With HISS+SOC, we obtain for InAl2SbAs2 [Immm] a near-Fermi-level density of states (DOS, window half-width ≈ 0.2 eV) of 0.302 states/eV per atom.

With PBEsol, we obtain for HfTiZnIn [P4mm] (-1.2% (001) biaxial strain) a near-Fermi-level density of states (DOS, window half-width ≈ 0.2 eV) of 0.916 states/eV per atom, an average electron speed at the Fermi level of 2.878 10⁵ m/s, a strain energy E_s of 2.699 meV/atom and a ⟨σ_∥⟩ (tension positive) of -2.107 GPa.

With PBEsol, we obtain for Eu2Pd4AsP3 [Amm2] a near-Fermi-level density of states (DOS, window half-width ≈ 0.2 eV) of 1.016 states/eV per atom, a spin polarization near the Fermi level of 66.17 % and a largest single-site spin moment (m_max) of 6.670 Bohr magnetons.

Calculations on BaLaRu2Ge2 [P4mm] with HSE12s yield a near-Fermi-level density of states (DOS, window half-width ≈ 0.2 eV) of 0.566 states/eV per atom.